Simulation summary

At the r2SCAN+rVV10 level, an isolated Al adatom at the B-type step (triangular microfacet) on Co(0001) (remark: this method missed its lab check on metal adatoms) shows a step-foot adsorption energy, E_ads = E(slab+atom) − E(slab) − E(atom) of -4.520 eV.
At the PBEsol level, a single Rh adatom at an W-substituted A-type step of Rh(111), with every second edge atom replaced by W (remark: the same calculation in r2SCAN+rVV10 missed its lab check on metal adatoms; the added element's arrangement is assumed) shows a step-foot adsorption energy, E_ads = E(slab+atom) − E(slab) − E(atom) of -6.755 eV.
According to PBEsol, an isolated Ir adatom at the A step of stepped Cu(111) (square microfacet) (remark: the same calculation in r2SCAN+rVV10 missed its lab check on metal adatoms; the adatom is metastable, as it's lower once it enters or rearranges the surface) has a step-foot adsorption energy, E_ads = E(slab+atom) − E(slab) − E(atom) of -6.421 eV.
According to PBEsol, a single Rh adatom at a close-packed step of Mo(110) (remark: the same calculation in r2SCAN+rVV10 missed its lab check on metal adatoms) has a step-foot adsorption energy, E_ads = E(slab+atom) − E(slab) − E(atom) of -7.133 eV.
According to PBEsol, an isolated Mo adatom at the B-type step (triangular microfacet) on Al(111) (remark: the same calculation in r2SCAN+rVV10 missed its lab check on metal adatoms; the adatom is metastable, as it's lower once it enters or rearranges the surface; functionals disagree on its spin) has a step-foot adsorption energy, E_ads = E(slab+atom) − E(slab) − E(atom) of -5.246 eV.